DFT results

Compound, Symmetry, System, Theory, Remark, Result
gaseous PbH3, -, name: lead trihydride, binary-encounter-Bethe (BEB) theory on Hartree-Fock orbitals with an ωB97M-V threshold, "not checked against measurements; too low, as an outer core shell is left out", total electron ionization cross section at 70 eV 5.72 Å²; total electron ionization cross section at 100 eV 5.14 Å²; total electron ionization cross section at 200 eV 3.63 Å²; total electron ionization cross section at 500 eV 1.95 Å²; total electron ionization cross section at 1000 eV 1.14 Å²
epsilon-Sn2Au, -, "r²SCAN geometry, a < b < c setting", r²SCAN + Boltzmann transport with a constant mean free path, "this method missed its lab check; the mean Hall coefficient's sign depends on the scattering that is assumed; the bands' parts of the mean Hall coefficient nearly cancel, so unequal scattering could change even its sign", "low-field ordinary Hall constant at 295 K for a field applied along the a direction (positive if hole-like) 8.86 ×10⁻¹⁰ m³/C; normal Hall coefficient at 295 K (low field along b, negative for n-type conduction) 4.20 ×10⁻¹⁰ m³/C; ordinary Hall coefficient R_0 in the low-field limit (T = 295 K, H ∥ c, negative for electrons) -7.04 ×10⁻¹⁰ m³/C; direction-averaged ordinary low-field Hall coefficient R_H at 295 K (negative for electrons) 2.01 ×10⁻¹⁰ m³/C"
free-standing (-111) slab of monoclinic (P21/c) HfO2 with 5 cation layers, -, "both in-plane lattice parameters strained by +3%, bare faces", r²SCAN+rVV10, not checked against measurements; the k-mesh can miss a band edge, "electron affinity from the bulk CBM, averaged over both surfaces 2.47 eV"
gaseous IrMe(CO)2⁻, -, "doublet, anion of: dicarbonyl(methyl)iridium", ωB97X-D3(BJ), -, Hirshfeld partial charge on iridium -0.15 e; net Hirshfeld charge on the Me ligand -0.35 e; algebraically smallest Hirshfeld charge of an individual carbon monoxide ligand -0.28 e; highest Hirshfeld charge on any carbonyl ligand -0.22 e; net Hirshfeld spin population at the Ir site 0.61; integrated Hirshfeld spin density on the methyl group 0.07
amorphous SiO2 surface with an OH density of 4.1 nm⁻², -, "reaction O-H* + RuCpEt(CO)2 → O-RuEt(CO)2* + CpH (RuCpEt(CO)2 = dicarbonyl(cyclopentadienyl)(ethyl)ruthenium) at a full inhibitor layer of (dimethylamino)trimethylsilane (bound by SiMe3(NMe2) + H* → SiC3H9* + C2H7N; 2.8 per nm²), less one molecule per cell,, surface cell area 1.45 nm², p = 10 Pa", transition-state theory on optB88-vdW//r²SCAN+rVV10, not checked against measurements; one patch of a glass that a learned potential made; the slab has a lower form; with estimated vibrations, "Arrhenius activation energy for reaction from the adsorbed state (250 °C) 1.61 eV; log10 of the forward rate constant from the adsorbed state (s⁻¹) at 250 °C -2.9; common logarithm of the rate coefficient for the reverse process (per second) at 250 °C 9.0; Arrhenius desorption energy E_des of the gaseous product, T = 250 °C 0.92 eV; log10 k in s⁻¹ for the product desorption step at 250 °C 7.7; log10 γ (γ = reaction probability per collision) at 250 °C -14.2"
"I-transfer step from adsorbed MoOI4 to the Mo(321) surface, MoOI4* → MoOI3* + I*", -, -, rev-vdW-DF2, this method puts whole depositions too far uphill; a pose with a barely broken bond is lower, ΔE_r (each adsorbed species calculated separately) -1.46 eV
amorphous In-Zn oxide (In:Zn = 1:5), -, "In atom (bonded to 5 O and 1 H; to 5 O without the defect; 2.07 Å from the defect) at interstitial H (charge -1; as H on metal; nearest metals Zn at 1.6 Å, In at 2.1 Å, Zn at 2.6 Å, Zn at 3.2 Å and Zn at 3.2 Å)", r2SCAN, "such values missed their lab check, which had only other elements; a learned potential made the glass; usually not the lowest form at this charge", quadrupole coupling constant C_Q of ¹¹⁵In -116 MHz; quadrupolar asymmetry parameter η_Q 0.04
amorphous InGaZnO_x (In/Ga/Zn molar ratio 5/1/6), -, "O atom (neighbours Zn at 1.91 Å (which has 4 O), In at 2.06 Å (5 O), In at 2.20 Å (6 O), Zn at 2.26 Å (5 O)), quenched structure 2, no defects", r2SCAN, not checked against measurements; a learned potential made the glass, initial-state ΔBE(O 1s) vs. the O mean in the defect-free film -0.26 eV
amorphous WO3 with 4.1 OH per nm² (a model of tungsten's native oxide), -, "reaction Mo(CO)6 → Mo(CO)5* + CO, 1.46 nm² cell", optB88-vdW//r²SCAN+rVV10, "r2SCAN+rVV10 missed its lab check on barriers; an approximate top, which may be no true saddle; one patch of a glass that a learned potential made", activation energy from the adsorbed state 1.18 eV; ΔE_TS (vs. separated reactants) 0.46 eV
Si vacancy in the terminating Si layer of C49 TiSi2(021), -, unreconstructed surface, r²SCAN + transition-state theory with r²SCAN vibrations, "this method missed its lab check on pure metals' adatoms; another, rearranged cut of this plane is lower; this ideal face wouldn't be stable in equilibrium", "log10 of the defect diffusivity perpendicular to [100] in cm²/s at 300 °C -14.3; log₁₀ δD (surface mass transport, cm³/s, 100 °C, across [100], stoichiometric) -34.4; log₁₀ δD (surface mass transport, cm³/s, 300 °C, across [100], stoichiometric) -25.9; log₁₀ δD (surface mass transport, cm³/s, 400 °C, across [100], stoichiometric) -23.6"
AlSb, F-43m, "Se on Sb's site at the intrinsic stacking fault on (111), charge +1", r²SCAN (VASP), -, "net atomic charge of Se from Bader analysis, site nearest the fault plane -1.5 e; closest selenium–aluminum contact at the position nearest the plane of the fault 2.629 angstrom; off-center displacement of Se at the site closest to the fault plane 0.01 angstrom; Bader charge of Se far from the fault -1.5 e; d_min(Se–Al) far from the fault 2.627 angstrom; off-center displacement of Se far from the fault 0.00 angstrom"
"Si(110), with one F on each top Si atom", -, "etch step (*Si)(*SiF)2SiF + HF(g) → (*SiF)2SiF2 + *SiH (HF breaking the Si-Si back bond), 1.25 nm² cell", HSE06-D3(BJ)//r²SCAN+rVV10, r2SCAN+rVV10 missed its lab check on barriers, "activation barrier relative to the adsorbed reactants 1.68 eV; transition state energy E_TS referenced to the free reactants 1.51 eV; reverse barrier height 2.08 eV; E_a,overall (largest value of later-state energy minus earlier-state energy) 1.68 eV"
unmodified anatase TiO2(101), -, "etch step NF3(g) → F (on 1 Ti) + F (on 2 Ti) + NF (on 1 O), which frees NOF (NF3 breaking its N-F bond), surface unit cell of 1.16 nm²", transition-state theory on rev-vdW-DF2//r²SCAN+rVV10, not checked against measurements, "log10(rate/s⁻¹) per free site, from the gas at 1 Torr and 25 °C -3.1; log10(rate/s⁻¹) per free site, from the gas at 1 Torr and 250 °C -1.0; log10(rate/s⁻¹) per free site, from the gas at 1 Torr and 600 °C 0.2; log10 k (k in s⁻¹) at 25 °C, starting from the adsorbed state 3.9; log10 k (k in s⁻¹) at 250 °C, starting from the adsorbed state 7.5; log10 k (k in s⁻¹) at 600 °C, starting from the adsorbed state 9.5"
bare Cu(111), -, "surface Cu atom (bonded to 9 Cu, and to In of the adsorbate; level with the adsorbate-free surface's top heavy atom; one of 3 alike) beside reacted (3-dimethylaminopropyl)dimethylindium (split into C6H15InN (on Cu) and CH3 (on Cu)), coverage 1.14 per nm²", r²SCAN on r²SCAN+rVV10 geometries, other products may be lower, "ground-state q_Bader(Cu) -0.07 e; net Bader charge of the core-ionized copper atom, core-hole charge included 0.43 e; range of initial-state Cu 2p3/2 core-level shifts among like atoms (max − min) 0.25 eV"
gas-phase reaction BMe2(NEtMe) → BMe2 + NEtMe, -, -, PBE0-D3(BJ), not checked against measurements, bond dissociation enthalpy at 298 K 494.5 kJ/mol; ΔS of reaction at T = 298 K and p = 1 bar 201 J/(mol K)
scandium trialuminide (Al3Sc), -, "type-B ledge (close-packed, with a triangular microfacet as its riser) on the (111)-oriented surface, L12 structure, unreconstructed, one layer high, from the vicinal (221) surface with terraces 8.3 Å wide, second lowest-energy edge termination in PBEsol at midway chemical potentials, whose least coordinated atom is Al with 7 neighbours, with 0.33 fewer Sc atoms per period than the crystal and its terraces would have", LDA on rescaled PBEsol geometries, the same calculation in r2SCAN+rVV10 missed its lab check, step-edge formation energy per repeat (Δμ at the centre of the window between the elemental limits) 593 meV; step energy per unit length at chemical potentials midway between the pure-element limits 103.8 meV/Å; formation energy per step period at the chemical potential of elemental aluminum 261 meV; formation energy per step period at the chemical potential of elemental scandium 925 meV